DFT results

Q: What does WC give for the magnesium vanadium oxide MgVO$_2$ [C2/m]?
A: The calculated energy gap is 0.23 eV.

Q: What does HSE06 give for the potassium copper carbide KCuC$_2$ [P4$_2$/mmc]?
A: The calculated direct band gap is 3.261 eV.

Q: What does PBEsol give for SrNiGe3 [I4mm]?
A: The C$_{33}$ is 142.6 GPa, the C$_{44}$ is 51.22 GPa, the Poisson's ratio ν$_H$ in the Hill approximation is 0.274, the aggregate compressional wave velocity V$_P$ is 4.728 km s⁻¹, the shear sound speed (polycrystalline) is 2.637 km s⁻¹ and the θ$_D$ from elastic constants is 330.1 K.

Q: What does PET-MAD-S 1.6 (machine-learned potential) give for K2CaCdSb2 [P-4m2]?
A: The ΔE$_f$ is -0.81 eV per atom.

Q: What does r2SCAN give for chalcopyrite zinc tin nitride (under 2.5 GPa)?
A: The calculated energy gap is 0.43 eV.

Task: estimate the PET-OMat-S (machine-learned potential) result for AlSiP [P3m1].
Answer: ΔE$_f$ -0.37 eV per atom

Task: estimate the AM05 result for NiAl$_2$ intermetallic [P$\bar{6}$2m] (with the lattice vectors of IrAl$_2$).
Answer: DOS within ~0.2 eV of E$_F$ 0.386 states/eV per atom

Q: What does r2SCAN give for the rubidium thallium oxide RbTlO [R3m] (remark: without LO-TO splitting)?
A: The highest-frequency Γ mode without LO–TO splitting is 346 cm^-1.

Q: What does LDA give for the scandium aluminum nitride ScAlN$_2$ [P4/mmm] (under biaxial strain of +2.4% in the (001) plane)?
A: The average volume per atom is 10.0 Å^3/atom.

Q: What does PBEsol give for the scandium indium fluoride Sc$_2$InF$_7$ [Cmmm]?
A: The average electron effective mass is 2.37 m_0.

Task: estimate the PBEsol result for GeSi$_4$C$_5$ [I$\bar{4}$] (remark: doubtful).
Answer: average electron effective mass 0.29 m_0

Q: What does HISS give for Al$_2$Si$_2$SO$_5$ [Cm]?
A: The G$_{VRH}$ is 88.76 GPa, the Hill-averaged Young's modulus is 222.8 GPa, the maximum phonon frequency at Γ (simulation cell) is 933.0 cm^-1, the mixing enthalpy with respect to P$\bar{3}$1m AlSiO$_3$ and P$\bar{3}$1m AlSiS$_3$ is 80.18 meV atom⁻¹, the Poisson's ratio ν$_H$ in the Hill approximation is 0.255 and the aggregate compressional wave velocity V$_P$ is 9.213 km s⁻¹.